Computed values

crystal & symmetry & case & method & result \\
\hline
Mo2V2S7Te & P3m1 & neutral Te-on-S antisite (site 6 of 7), 36-atom cell & PBEsol+DMFT & long-time d-shell moment in the paramagnet (maximum over sites) 0.518 μ_B; largest instantaneous d-shell moment m$_{inst}$ 1.833 μ_B \\
(100) Sc$_{5}$Al$_{3}$ surface & No. 139 & 6.5 Å film & r2SCAN & E$_{vac}$ − E$_{F}$ 3.4 eV \\
(100) Zr$_{3}$SnN surface & No. 63 & 5.1 Å film & LDA & density of electronic states g(E) within roughly 0.2 eV on either side of the Fermi level 0.847 states/eV per atom \\
(110) IrRhZnSi surface & No. 216 & 4.2 Å film & r2SCAN & surface energy σ 1.6 J/m^2 \\